Computed values

[DFT (r2SCAN)] Sr₂HfBiO₆ (P1̄, triclinic): energy of formation = -2.82 eV per atom
[MACE-MPA-0 (machine-learned potential)] Ag2CdGeS3Te (Cm): energy of formation = -0.29 eV per atom
[SOGGA] CaCdO₂ (P4/nmm, tetragonal): energy of formation = -2.03 eV per atom
[PET-OMat-S (machine-learned potential)] Sr₃Zn₆Al₃SiGe₂ (C2, monoclinic): energy of formation = -0.35 eV per atom